ordered ZrSiTe0.5Se0.5 (P4mm), Ge-on-Si substitution, 1 in 8 | r2SCAN | ΔE_sub 0.08 eV
AgAuS2 (P-1), Zn substituting for Ag, 1 in 9 | PBEsol+D3 (remark: doubtful: it includes the strain energy of another functional's geometry) | ΔE_sub -1.25 eV
Cl2Cs (I4/mmm), Sr-on-Cs substitution, 1 in 10 | r2SCAN+D4 (remark: doubtful: the cell's symmetry or starting geometry may have kept it from a lower structure) | ΔE_sub -2.60 eV
Ba2Bi2O2Se3 (C2/m), Mg-on-Bi substitution, 1 in 6 | PBEsol | ΔE_sub -0.56 eV
ordered Cd0.875Zn0.125Se0.125Te0.875 (Cm), P-on-Te substitution (site 3 of 7), 1 in 21 | PET-OMat-S (machine-learned potential) | ΔE_sub 1.17 eV
rhombohedral aluminum carbide (R-3m), Se-on-C substitution (5-fold site), 1 in 27 | r2SCAN | ΔE_sub 3.36 eV
SiTi3 (Pm-3n), Nb-on-Ti substitution, 1 in 24 | PBEsol | ΔE_sub 0.06 eV
BaCu2P4 (Fddd), O-on-P substitution, 1 in 24 | GAM (remark: doubtful: it includes the strain energy of another functional's geometry) | ΔE_sub -1.73 eV